First-principles data

| Compound | Symmetry | Method | Bulk modulus [GPa] |
|---|---|---|---|
| SnCuRhMn | F-43m, #216 | DFT (r2SCAN) | 147 |